Simulation summary

Calculations on B0.53Si0.47O0.694N0.694 glass with r²SCAN+rVV10 (remark: a learned potential made the glass) yield a density of 2.352 g/cm³, a Young's modulus of 113 GPa, a mean coordination of the cations of 3.42, a mean bond length of 1.567 Å and a formation energy of -1.77 eV/atom. Calculations on (TiO2)0.614(ZnO)0.328(Nb2O5)0.058 glass with r²SCAN with HSE06's shift (remark: a learned potential made the glass) yield a calculated Tauc gap of 3.99 eV and a refractive index at 633 nm of 2.315. Calculations on Ge36Se57S7 glass (at.%) with r²SCAN with HSE06's shift (remark: a learned potential made the glass; this method failed a lab check: Tauc gap, between like materials) yield a calculated Tauc gap of 1.59 eV. With r²SCAN+rVV10, we obtain for Ge9Si29As27Se35 glass (at.%) (remark: a learned potential made the glass) a density of 3.830 g/cm³, a Young's modulus of 27.7 GPa, a mean coordination of 3.01, a mean bond length of 2.380 Å and a formation energy of -0.137 eV/atom. With r²SCAN+rVV10, we obtain for Ga12Te88 glass (at.%) (remark: a learned potential made the glass) a density of 5.628 g/cm³, a Young's modulus of 21.1 GPa, a mean coordination of 2.55, a mean bond length of 2.780 Å and a formation energy of -0.00248 eV/atom. Calculations on Si73H27 glass (1.958 g/cm3) with DFT-r2SCAN (remark: a learned potential made the glass) yield a static dielectric constant of 11.9. With DFT-r2SCAN, we obtain for (HfO2)0.788(Ga2O3)0.212 glass (remark: a learned potential made the glass) a static dielectric constant of 16.3. With DFT-r2SCAN, we obtain for Si0.79Al0.21O0.74N0.77 glass (remark: a learned potential made the glass) a static dielectric constant of 6.82. Calculations on amorphous Si77Mg23 oxynitride with 38% N with DFT-r2SCAN (remark: a learned potential made the glass) yield a static dielectric constant of 7.65. With r²SCAN with HSE06's shift, we obtain for amorphous La47Nb33Ti20 oxide (remark: a learned potential made the glass) a calculated Tauc gap of 4.56 eV and a refractive index at 633 nm of 2.129. With r²SCAN+rVV10, we obtain for Si0.67B0.33O0.956N0.586 glass (remark: a learned potential made the glass) a density of 2.458 g/cm³, a Young's modulus of 117 GPa, a mean coordination of the cations of 3.66, a mean bond length of 1.604 Å and a formation energy of -2.04 eV/atom. With r²SCAN+rVV10, we obtain for (Ta2O5)0.183(TeO2)0.817 glass (remark: a learned potential made the glass) a density of 6.161 g/cm³, a Young's modulus of 56.3 GPa, a mean coordination of the cations of 4.58, a mean bond length of 1.958 Å and a formation energy of -1.76 eV/atom. Calculations on (Ta2O5)0.835(TeO2)0.165 glass with r²SCAN with HSE06's shift (remark: a learned potential made the glass) yield a calculated Tauc gap of 4.36 eV and a refractive index at 633 nm of 2.098. With r²SCAN+rVV10, we obtain for (CaO)0.5(SiO2)0.5 glass (remark: a learned potential made the glass) a density of 2.817 g/cm³, a Young's modulus of 72.1 GPa, a mean coordination of the cations of 5.06, a mean bond length of 2.085 Å and a formation energy of -3.22 eV/atom. Calculations on Ge32Te38Se30 glass (at.%) with r²SCAN with HSE06's shift (remark: a learned potential made the glass) yield a refractive index at 1550 nm of 3.346. With r²SCAN+rVV10, we obtain for (Ta2O5)0.562(HfO2)0.438 glass (remark: a learned potential made the glass) a density of 7.994 g/cm³, a Young's modulus of 110 GPa, a mean coordination of the cations of 5.93, a mean bond length of 2.009 Å and a formation energy of -3.19 eV/atom.